Simulation summary

compound  symmetry  functional  E_mix (ref. Al4AsBi3 and In4AsBi3, both Pmm2) [meV atom⁻¹]
Al3InAsBi3  Pmm2  HSE06  6.312